* zinc-blende GaAs (F-43m), Ga on As's site, in its lowest form at each charge: HSE06 (remark: the spin is unsure) charge-state transition level (0/-) referenced to the VBM 0.47 eV, d(ET − EV)/dp, 0/-1 level -22 meV/GPa, pressure coefficient of the energy separation from the (0/-1) level up to the CBM 139 meV/GPa
* anatase (titanium dioxide), Ni replacing Ti, net spin 2 μB at charge +2 and 1 μB at charge +1: r²SCAN (remark: the same atoms are lower as another defect; one charge would lose its carrier to a band; the host itself traps this carrier about as well; this method missed its lab check) charge-state transition level (2+/+) referenced to the VBM -0.02 eV, charge-state transition level (2+/+) under the CBM 2.55 eV
* MgZn7Se8 (F-43m), Ge on Zn's site, an ordered alloy, on the 4b site with 4 Se neighbours at a mean 2.47 Å: G₀W₀@r2SCAN + r2SCAN relaxation energies (remark: the host's gap may be too narrow; not converged with the cell's size; not checked against measurements) charge-state transition level (2+/+) referenced to the VBM 1.26 eV, charge-state transition level (+/0) referenced to the VBM 1.49 eV
* monoclinic hafnium oxide (No. 14), N replacing O adjacent to the O vacancy, on the O site with 3 Hf neighbours at a mean 2.08 Å and the O site with 3 Hf neighbours at a mean 2.08 Å, net spin 0 μB at charge +3 and 1 μB at charge +2, in a metastable form at charge +3: DD-r2SCAN (remark: one charge is never the lowest (negative U)) charge-state transition level (3+/2+) referenced to the VBM 1.50 eV, charge-state transition level (3+/2+) under the CBM 5.08 eV